Calculations on V_Si + 3 H near the Si$_3$N$_4$/Si(001) interface (located in Si, interface 1 at a distance of 3.8 Å) with HISS (remark: one site in one model; includes a wider rearrangement of the stack; not checked against measurements) yield an E$_b$(3 H), free-atom reference, positive if bound, E$_F$ at E$_V$(Si) of 9.21 eV.
Calculations on a Si vacancy with added 3 H near the interface of SiO2 on 4H-SiC(11-20) (d = 2.3 Å into 4H-SiC from interface 1) with DFT (r2SCAN) (remark: one site in one model; not checked against measurements) yield a binding energy (positive if bound) relative to 3 free H atoms (Fermi level at the CBM of 4H-SiC) of 11.59 eV.